Computed values

At the r2SCAN meta-GGA level, a (1 0 0) slab of NiIr₈ (I4/mmm) (non-spin-polarized) shows an E_surf of 2.86 J m-2.
According to r2SCAN+D4, the (10-13) surface of ZrSeS (P3m1) has an E_surf of 0.45 J m-2.
At the r2SCAN meta-GGA level, a (0001) slab of alpha-Sr₃(PO₄)₂ shows an E_surf of 0.63 J m-2.
At the r2SCAN+rVV10 level, a (1 0 1) slab of Li₂Sr₂Nb₃O₁₀ (I4/mmm) shows an E_surf of 1.24 J m-2.
At the r2SCAN meta-GGA level, a (0 2 1) slab of Mg₃RhIn (Cmcm) shows an E_surf of 1.02 J m-2.
According to r2SCAN meta-GGA, a (3 1 0) slab of Pb₂WO₅ (C2/m) has an E_surf of 0.35 J m-2.
According to r2SCAN meta-GGA, the (110) surface of Sc2TiPt3 (P4/mmm) has an E_surf of 1.27 J m-2.
According to r2SCAN+U+rVV10, a (2 0 1) slab of alpha-CoV₂O₆ has an E_surf of 0.79 J m-2.
At the r2SCAN meta-GGA level, a (1 0 0) slab of iridarsenite (IrAs₂) shows an E_surf of 1.23 J m-2.
At the r2SCAN meta-GGA level, a (1 0 1̄) slab of Zr₂IrZn (P2₁/m) shows an E_surf of 1.49 J m-2.
According to r2SCAN meta-GGA, a (1 1 1̄) slab of NaAg₇Ga₈Se₈S₈ (P1) has an E_surf of 0.39 J m-2.
At the r2SCAN+rVV10 level, a (3 0 1) slab of Mg₃Hg₁₂WS₁₆ (I4̄3m) (remark: perhaps lowered by a distortion) shows an E_surf of 0.32 J m-2.
According to r2SCAN meta-GGA, the (100) surface of NaBi3O4I2 (Amm2) has an E_surf of 0.55 J m-2.
According to r2SCAN+rVV10, a (1 0 0) slab of SrCaGe (Pnma) has an E_surf of 0.78 J m-2.
At the r2SCAN meta-GGA level, a (0 1 0) slab of CaAl₂O₄ (Pna2₁) shows an E_surf of 1.15 J m-2.
According to r2SCAN meta-GGA, the (001) surface of Ta5Be2As (I4/mcm) has an E_surf of 2.18 J m-2.
According to r2SCAN meta-GGA, a (1 0 3) slab of RuPdAl₂ (P4/mmm) has an E_surf of 2.09 J m-2.
At the r2SCAN meta-GGA level, a (1 1 1̄) slab of Sr₂₄Hf₆O₃₅Se (P1) shows an E_surf of 0.90 J m-2.
At the r2SCAN+rVV10 level, a (0001) slab of MgSb₂O₆ (P3̄1m) (remark: may be polar) shows an E_surf of 2.20 J m-2.
According to r2SCAN meta-GGA, a (1 1 0) slab of CuHg₈Zn₇O₁₆ (C2/m) has an E_surf of 0.79 J m-2.
According to r2SCAN+rVV10, a (1 0 0) slab of Nb₄SiTe₄ (Pbam) (remark: perhaps lowered by a distortion) has an E_surf of 0.17 J m-2.
At the r2SCAN meta-GGA level, a (101̄1) slab of MAX-phase V₂GaN shows an E_surf of 1.79 J m-2.
According to RPBE, a (3 1 0) slab of Sn₄Se₄Br (I4/m) has an E_surf of 0.02 J m-2.
At the r2SCAN+rVV10 level, a (011̄5) slab of CrSe₇F₄₈ (R3̄) (non-spin-polarized) shows an E_surf of 0.13 J m-2.